Calculated properties

Ru(0001) surface covered by disordered RuO<sub>2</sub> with 3.8 OH/nm² (Ru native-oxide model), reaction [C5H7O2]* + Ru(tmm)(CO)3 → [C5H7O2]Ru(tmm)(CO)2* + CO (Ru(tmm)(CO)3 = tricarbonyl(trimethylenemethane)ruthenium) at a full inhibitor layer of acetylacetone (enol) (bound by Hacac + OH* → C5H7O2* + H2O; 2.5 per nm²), less one molecule per cell,, 10 Pa gas pressure, 1.57 nm² cell by transition-state theory on rev-vdW-DF2//r2SCAN+rVV10 (remark: not checked against measurements; a structure isn't fully relaxed; an upper limit; from a constrained structure, not a true saddle; its electronic state is in doubt; one patch of a glass that a learned potential made; the true top may be higher; with estimated vibrations) → log10 of the rate constant of the reaction from the adsorbed state in s⁻¹ (250 °C) -13.4
amorphous Si3N4 with 4.3 NH2 and 4.3 NH per nm², reaction [C6H5O]* + Ru(EtCp)2 → EtCp* + [C6H5O]Ru(EtCp) (Ru(EtCp)2 = bis(ethylcyclopentadienyl)ruthenium) at a full inhibitor layer of phenol (bound by phenol → C6H5O* + H*; 1.7 per nm²), 1.16 nm² cell, gas at 10 Pa by transition-state theory on HSE06-D3(BJ)//r2SCAN+rVV10 (remark: not checked against measurements; from a constrained structure, not a true saddle; its edge-sharing tetrahedra may be unusually reactive; one patch of a glass that a learned potential made; the slab has a lower form; with estimated vibrations) → log10 of the rate constant of the reaction from the adsorbed state in s⁻¹ (250 °C) -43.7
hydroxylated wurtzite ZnO(0001), with 5.6 bridging OH per nm², reaction HfCl4 → HfCl3* + Cl* at a full inhibitor layer of butanethiol (bound by BuSH + OH* → C4H9S* + H2O; 5.5 per nm²), less one molecule per cell,, 1.44 nm² cell, gas at 10 Pa by transition-state theory on optB88-vdW//r2SCAN+rVV10 (remark: not checked against measurements; from a constrained structure, not a true saddle; the polar slab has an unscreened field; the top may be a constrained point on the way into the layer; the top of the way in, as none of the reaction's own was located; with estimated vibrations) → log10 of the rate constant of the reaction from the adsorbed state in s⁻¹ (250 °C) 2.2
W(110) with a (2×1) overlayer of 0.5 ML O in threefold hollow sites, reaction MoO2Cl2 → MoO2Cl* + Cl* at a full inhibitor layer of aniline (bound by aniline → C6H6N* + ½ H2; 3.5 per nm²), less one molecule per cell,, 10 Pa gas pressure, 1.70 nm² cell by transition-state theory on rev-vdW-DF2//r2SCAN+rVV10 (remark: not checked against measurements; an unconfirmed saddle; with estimated vibrations) → log10 of the rate constant of the reaction from the adsorbed state in s⁻¹ (400 °C) 9.4
a-HfO<sub>2</sub> slab with 6.7 surface OH per nm², reaction Si2H6 → SiH3* + SiH3*, 10 Pa gas pressure, 1.19 nm² cell by transition-state theory on HSE06-D3(BJ)//r2SCAN+rVV10 (remark: r2SCAN+rVV10 missed its lab check on sticking probabilities; one patch of a glass that a learned potential made; other bonds change too; with estimated vibrations) → log10 of the rate constant of the reaction from the adsorbed state in s⁻¹ (250 °C) 4.1
(111) face of TiN with a complete NH adlayer in the bulk-continuation nitrogen sites, reaction N-H* + Ru(dmbd)(CO)3 → N-Ru(CO)3(dmbd·H)* (Ru(dmbd)(CO)3 = tricarbonyl(2,3-dimethylbutadiene)ruthenium), 10 Pa gas pressure, 0.93 nm² cell by transition-state theory on rev-vdW-DF2//r2SCAN+rVV10 (remark: this method missed its lab check on sticking probabilities; a structure isn't fully relaxed; crowded by its periodic images; the path was followed in a higher electronic state; with estimated vibrations) → log10 of the rate constant of the reaction from the adsorbed state in s⁻¹ (250 °C) -5.2
hydroxylated monoclinic ZrO<sub>2</sub> (-111) surface with a bridging OH density of 4.5 nm⁻², reaction O-H* + MoO2(acac)2 → O-MoO(OH)(acac)2* (MoO2(acac)2 = bis(acetylacetonato)dioxomolybdenum), 10 Pa gas pressure, 1.33 nm² cell by transition-state theory on optB88-vdW//r2SCAN+rVV10 (remark: r2SCAN+rVV10 missed its lab check on sticking probabilities; crowded by its periodic images; includes a rearrangement of the surface; with estimated vibrations) → log10 of the rate constant of the reaction from the adsorbed state in s⁻¹ (250 °C) 0.4
bare Mo(110) slab, reaction Mo(CO)6 → Mo(CO)6* (between the inhibitors) at a full inhibitor layer of (dimethylamino)trimethylsilane (bound by SiMe3(NMe2) → SiC5H14N* + ½ H2; 2.0 per nm²), 10 Pa gas pressure, 1.54 nm² cell by transition-state theory on rev-vdW-DF2//r2SCAN+rVV10 (remark: not checked against measurements; from a constrained structure, not a true saddle; its electronic state is in doubt; the inhibitors move aside, over an unknown barrier; the top may be a constrained point on the way into the layer; with estimated vibrations) → log10 of the rate constant of the reaction from the adsorbed state in s⁻¹ (250 °C) 2.9